AM05 run on intermetallic MoCoNiCu (space group No. 119), (100) surface, 3.6 Å slab (remark: doubtful: it includes the strain energy of another functional's geometry) finished: surface energy = 2.71 J m-2
GGA-PBEsol run on orthorhombic NiGe (space group Pnma), (100) surface, 8.0 Å film finished: surface energy = 2.03 J m-2
GGA-PBE run on ordered Ga₀.₅Al₀.₅P (space group No. 160), (112̄0) surface, 9.7 Å slab finished: surface energy = 0.84 J m-2
DFT-LDA run on B1 NZr, (001) surface, 6.8 Å slab (remark: doubtful: it includes the strain energy of another functional's geometry) finished: surface energy = 1.88 J m-2